Simulation summary

Compound & Symmetry & Case & Theory & Remark & Result & experiment \\
\hline
Ge1 N4 Si2 & P2_1/m & (010) face, 7.5 Å slab & GGA-PBE & - & CBM depth below vacuum 4.85 eV & - \\
K1 La1 O6 Ti2 & Amm2 & phosphorus substitutional on oxygen (PO) (site 1 of 3), x_P = 8.33% & RPBE & - & calculated ε(lowest unoccupied) − ε(highest occupied) 0.000 eV & - \\
wurtzite magnesia & P6_3mc & (10-10) face, 17.2 Å slab & r2SCAN meta-GGA & doubtful: it includes the strain energy of another functional's geometry & E_surf 1.50 J m⁻² & MgO (phase not stated): surface energy 1.2 J/m² (single crystal, effective cleavage initiation energy, approximate mean, precracked and tested at 77 K, double-cantilever beam cleavage) \\
lanthanum chromium oxide & R-3c & gallium substitutional on chromium (GaCr), site fraction 1/8 & revPBE & doubtful: it includes the strain energy of another functional's geometry & substitution energy 0.73 eV & - \\
Al1 Ga1 P1 Sb1 & R3m & (11-20) face, 6.3 Å slab & GGA-PBEsol & - & work function φ 5.03 eV & - \\
SnGe5 & P3m1 & Ga substituting for Sn, 1 in 4 & DFT-LDA & - & density of electronic states g(E) within roughly 0.4 eV on either side of the Fermi level 0.110 states/eV per atom & - \\
cubic calcium zirconium oxide & Pm-3m & - & GGA-PBE & - & ⟨ε_∞⟩ 4.642; orientationally averaged refractive index in the long-wavelength limit 2.155; optical anisotropy Δn (n_e − n_o) 0.000 & CaZrO3 (orthorhombic perovskite, Pnma): refractive index 2.05 (at 589 nm, least principal value) \\
N1 Ru1 Ta1 & P4/nmm & (100) face, 6.0 Å slab & GGA-PBE & - & mean NN distance 2.116 Å; distance between the top and bottom atomic planes of the slab 4.691 Å; shortest nearest-neighbor distance 2.020 Å & - \\